According to PBE+D3(BJ), the (110) surface of Ba2S3 (I41md) (6.5 Å film) has a calculated band gap of 1.69 eV. According to HSE06, the (11-20) surface of Al2PAs (P3m1) (7.9 Å film) has a calculated band gap of 2.45 eV. According to r2SCAN+D3(BJ), indium at the germanium position in ordered Sn0.5Ge0.25Si0.25O2 (P2) (1 in every 4 substituted) (remark: doubtful: it includes the strain energy of another functional's geometry) has a substitution energy of 3.08 eV. At the PBE level, germanium at the arsenic position (8-fold site) in Zn4ZrP2As2 (P4/mmm) (12.5% Ge doping) shows a lattice constant a of 3.956 Å, a lattice constant c of 11.54 Å, a mean distance from the doped site to its 8 nearest neighbours of 2.612 Å and a change in volume per atom of -0.379 %. According to PET-OMAD-S (machine-learned potential), a neutral zinc monovacancy in PbSnZnSe3 (P3m1) (24-atom host supercell, chemical potentials taken from the elemental phases) (remark: doubtful: it includes the strain energy of another functional's geometry) has a formation energy of 0.89 eV. At the LDA level, Au2Cu2InSn (I4mm) (remark: doubtful: it includes the strain energy of another functional's geometry) shows a formation energy of -0.13 eV per atom. According to PBE, FeB-type TiSi(001) surface (slab thickness = 7.5 Å) has a density of states within about 0.2 eV of the Fermi level of 1.076 states/eV per atom. At the HSE06@PBE level, Li2NbBiO6(11-20) surface (R-3) (slab thickness = 7.8 Å) shows a calculated smallest direct gap of 2.555 eV. According to optB86b-vdW, WSTe (R3m) has a volume of 21.2 Å³ per atom. At the PBEsol level, a (100) film of CoCuAl (about 7 Å thick, with Sn for the outermost Al) shows a work function of 4.46 eV. At the PBE level, Ba2SrTi3O9 (P-3m1) shows an elastic Debye temperature of 612.8 K. According to PBEsol, ordered Si0.5Ge0.5 (Cm) has a lattice constant a of 12.99 Å, a lattice constant b of 3.924 Å and a lattice constant c of 9.596 Å.